Simulation summary

the aqueous cleavage of the Si-Si bond of SiH3-SiH3 (a cluster model of silicon) by HF2⁻, 3 further explicit waters, etchant at 1 mol/L, associative path / DLPNO-CCSD(T)/CBS//B3LYP-D4 plus ωB97M-V/SMD solvation (remark: this method missed its lab check) / complexation free energy at 25 °C (reactant complex minus separated reactants) 29.5 kJ/mol / Gibbs activation energy ΔG‡ of TS1 measured from the separate reactants (2 H transfers with formation of the Si-F bond, 25 °C) 79.3 kJ/mol / ΔG(INT1, adduct) at 25 °C relative to separated reactants 69.3 kJ/mol / ΔG(separated reactants → Int2) at 25 °C, with the bond cleaved and a new substituent on the central atom 99.9 kJ/mol / G_rel of intermediate 3 (bond cleaved, new substituent on the central atom, 25 °C, zero at isolated reactants) 102.7 kJ/mol / G(product complex) − G(separated reactants) at 25 °C -74.8 kJ/mol
the aqueous cleavage of the Si-O bond of Si(OSiH3)2(OCH3)-OSiH3 (a cluster model of SiO2) by water (helped by H3PO4), 3 further explicit waters, etchant at 1 mol/L, associative path / LC-ωPBE-D3(BJ)/SMD//B3LYP-D4 (remark: this method missed its lab check) / complexation free energy at 25 °C (reactant complex minus separated reactants) 18.3 kJ/mol / relative Gibbs energy of TS1 (Si-O formation, 25 °C, separated reactants taken as zero) 69.8 kJ/mol / ΔG(INT1, adduct) at 25 °C relative to separated reactants 65.7 kJ/mol / relative free energy of the second transition structure (H transfer) at 25 °C, with the sum of the isolated reactants set to zero 83.4 kJ/mol / ΔG of the second intermediate vs. separated reactants (adduct, 25 °C) 83.1 kJ/mol / ΔG(separated reactants → H-transfer TS3) at 25 °C 85.8 kJ/mol
Si-Si scission by F⁻(aq) (Si model cluster: Si(OH)2F-SiH3), plus 3 explicit H2O, etchant conc. 1 M, proceeding associatively / LC-ωPBE-D3(BJ)/SMD//B3LYP-D4 (remark: this method missed its lab check) / complexation free energy at 25 °C (reactant complex minus separated reactants) 18.3 kJ/mol / relative Gibbs energy of TS1 (Si-F formation, 25 °C, separated reactants taken as zero) 29.0 kJ/mol / ΔG(INT1, adduct) at 25 °C relative to separated reactants 8.6 kJ/mol / Gibbs free energy of TS2 (Si–Si bond cleavage) relative to the separated reactants at 25 °C 76.4 kJ/mol / ΔG(separated reactants → Int2) at 25 °C, with the bond cleaved and a new substituent on the central atom 49.1 kJ/mol / G(product complex) − G(separated reactants) at 25 °C -95.6 kJ/mol
aqueous SiHF2-H + H2O reaction (Si-H cleavage), 3 additional explicit water molecules, pure water, associative mechanism / PBE0-D3(BJ)/SMD//B3LYP-D4 (remark: this method missed its lab check) / complexation free energy at 25 °C (reactant complex minus separated reactants) 27.9 kJ/mol / Gibbs energy of activation for TS1 measured from the separated reactants (Si-O formation and H transfer, 25 °C) 50.4 kJ/mol / Gibbs energy change from the separated reactants to transition state 2 (Si–H bond scission accompanied by hydrogen transfer) at 25 °C 56.3 kJ/mol / G(product complex) − G(separated reactants) at 25 °C -77.4 kJ/mol
the aqueous cleavage of the Ge-Si bond of GeH-Si at a corner of a ten-atom cage cut from silicon and capped with H, as on a (111) face, with Si elsewhere (a cluster model of SiGe) by F⁻, 3 further explicit waters, etchant at 1 mol/L, direct path with no adduct / PBE0-D3(BJ)/SMD//B3LYP-D4 (remark: this method missed its lab check) / complexation free energy at 25 °C (reactant complex minus separated reactants) 32.4 kJ/mol / Gibbs energy of the first transition state relative to the separated reactants (Ge-F forms, Ge-O forms and Ge-Si breaks, 25 °C) 176.5 kJ/mol / ΔG of the intermediate vs. separated reactants (bond broken, new group bound to the center, 25 °C) 168.4 kJ/mol / relative free energy of the second transition structure (H transfer) at 25 °C, with the sum of the isolated reactants set to zero 177.6 kJ/mol / G(product complex) − G(separated reactants) at 25 °C 94.9 kJ/mol
aqueous-phase hydrolysis of the Si-O linkage by H3O⁺ in the Si(OSiH3)(CH3)2-OSiH3 cluster representing a low-κ organosilicate dielectric, plus 3 explicit H2O, etchant conc. 1 M, proceeding associatively / LC-ωPBE-D3(BJ)/SMD//B3LYP-D4 (remark: this method missed its lab check; probably too high, as the hydronium must stay beside the bond) / complexation free energy at 25 °C (reactant complex minus separated reactants) 31.8 kJ/mol / Gibbs energy of activation for TS1 measured from the separated reactants (Si-O formation and H transfer, 25 °C) 88.2 kJ/mol / ΔG of the adduct intermediate with respect to the separate reactants at 25 °C 81.3 kJ/mol / G(product complex) − G(separated reactants) at 25 °C 54.5 kJ/mol
the aqueous oxidation of the Si-Si bond of Si(SiH3)2F-SiH3 (a cluster model of silicon) by HO2⁻, 3 further explicit waters, etchant at 1 mol/L, multistep oxidation / r2SCAN-D4/SMD//B3LYP-D4 (remark: this method missed its lab check) / complexation free energy at 25 °C (reactant complex minus separated reactants) 21.4 kJ/mol / ΔG(INT1, adduct) at 25 °C relative to separated reactants 17.6 kJ/mol / Gibbs energy of the second transition state relative to the separated reactants (Si-O forms and Si-O breaks, 25 °C) 23.3 kJ/mol / Gibbs energy of the second intermediate relative to the separated reactants (with the bond whole, 25 °C) 11.3 kJ/mol / Gibbs energy of the third transition state relative to the separated reactants (Si-O forms and Si-O breaks, 25 °C) 18.0 kJ/mol / Gibbs free energy of the third intermediate (adduct) relative to the separated reactants at 25 °C -26.8 kJ/mol
cleavage of the Si–Si bond in the Si cluster model Si(SiH3)2(OH)-SiH3 by aqueous HF2⁻, 1 further explicit water, etchant at 1 mol/L, associative path / ωB97M-V/C-PCM//B3LYP-D4 (remark: this method missed its lab check; with so few waters the separated reactants lie too high, so the etchant seems too reactive) / complexation free energy at 25 °C (reactant complex minus separated reactants) 15.7 kJ/mol / relative Gibbs energy of TS1 (Si-F formation, 25 °C, separated reactants taken as zero) 50.3 kJ/mol / ΔG(INT1, adduct) at 25 °C relative to separated reactants 32.5 kJ/mol / ΔG(separated reactants → Int2) at 25 °C, with the bond cleaved and a new substituent on the central atom 55.9 kJ/mol / G(product complex) − G(separated reactants) at 25 °C -93.9 kJ/mol
the aqueous cleavage of the Ge-O bond of GeCl(OH)2-OGeH3 (a cluster model of GeO2) by HF2⁻, 3 further explicit waters, etchant at 1 mol/L, associative path / ωB97M-V/C-PCM//B3LYP-D4 (remark: this method missed its lab check) / complexation free energy at 25 °C (reactant complex minus separated reactants) 8.3 kJ/mol / relative Gibbs energy of TS1 (Ge-F formation, 25 °C, separated reactants taken as zero) 18.9 kJ/mol / ΔG(INT1, adduct) at 25 °C relative to separated reactants -11.6 kJ/mol / relative free energy of the second transition structure (H transfer) at 25 °C, with the sum of the isolated reactants set to zero 15.9 kJ/mol / ΔG of the second intermediate vs. separated reactants (adduct, 25 °C) 14.3 kJ/mol / ΔG(TS3, Ge–O cleavage) vs. separated reactants at 25 °C 32.0 kJ/mol
the aqueous cleavage of the Zn-O bond of Zn(OH)(H2O)2-OZn(OH)(H2O)2 (a cluster model of an oxide of In, Ga, Zn or Sn, such as IGZO or ITO) by HF2⁻, 3 further explicit waters, etchant at 1 mol/L, a path on which the metal first binds the new group / r2SCAN-D4/SMD//B3LYP-D4 (remark: this method missed its lab check; includes the metal's uptake of water; the metal may hold too few waters; forms with a further bridge, which can be much lower, were left out) / complexation free energy at 25 °C (reactant complex minus separated reactants) -40.0 kJ/mol / relative Gibbs energy of TS1 (Zn-F formation, 25 °C, separated reactants taken as zero) -27.6 kJ/mol / relative free energy of the pre-cleavage intermediate carrying a new non-aqua ligand on the metal (25 °C, sum of isolated reactants set to zero) -46.6 kJ/mol / Gibbs energy of the second transition state relative to the separated reactants (Zn-O forms and Zn-O breaks, 25 °C) -2.3 kJ/mol / G(product complex) − G(separated reactants) at 25 °C -32.3 kJ/mol
H3PO4-assisted hydrolysis of the Si–O bond in the SiO2 cluster model Si(OH)3-OSi(OH)F2 in aqueous solution, plus 3 explicit H2O, etchant conc. 1 M, proceeding associatively / r2SCAN-D4/SMD//B3LYP-D4 (remark: this method missed its lab check) / complexation free energy at 25 °C (reactant complex minus separated reactants) -13.3 kJ/mol / ΔG(INT1, adduct) at 25 °C relative to separated reactants 32.4 kJ/mol / ΔG of the second intermediate vs. separated reactants (adduct, 25 °C) 59.3 kJ/mol / G(product complex) − G(separated reactants) at 25 °C 3.7 kJ/mol
aqueous-phase Al–O bond breaking by the OH⁻ anion in aluminum silicate modeled by the Al(OH)2(H2O)-OSi(OH)3 cluster, 3 further explicit waters, etchant at 1 mol/L / LC-ωPBE-D3(BJ)/SMD//B3LYP-D4 (remark: this method missed its lab check; includes the metal's uptake of water; the metal may hold too few waters; forms with a further bridge, which can be much lower, were left out) / complexation free energy at 25 °C (reactant complex minus separated reactants) -67.1 kJ/mol / G(product complex) − G(separated reactants) at 25 °C -50.7 kJ/mol